DFT results

crystal, system, functional, remark, "log10 of the reaction probability per collision from the gas (300 °C, if the layer doesn't block it)"
surface reaction MoO2Cl2_ads → MoO2Cl_ads + Cl_ads on Mo(110) with 10.7 × 10¹⁴ cm⁻² of preadsorbed H, 1.12 nm² of surface per periodic cell, harmonic transition-state theory on RPBE//rev-vdW-DF2, "may be too fast, as any rise to the separated fragments isn't counted", 0.0
the reaction RuCp2* → Ru(Cp)* + (Cp)* on Ru(10-15) precovered with 1.8 (Cp) per nm², 1.69 nm² cell, harmonic transition-state theory on RPBE//rev-vdW-DF2, "the barrier may be too high, as the path starts above the reactants' lowest state; may be too fast, as any rise to the separated fragments isn't counted", -19.1